First-principles data

In experiments on SiO2 (amorphous), the electron affinity is 0.9 eV (298 K). Calculations on the monoclinic SiO2(001) surface in P2_1/c, #14 (thickness t = 12.3 Å) with r²SCAN+D3(BJ)-ATM yield an EA of 2.21 eV.
Calculations on the tetragonal BiSrLi(100) surface in P4/nmm, #129 (thickness t = 4.8 Å) with MVS yield an EA of 1.91 eV.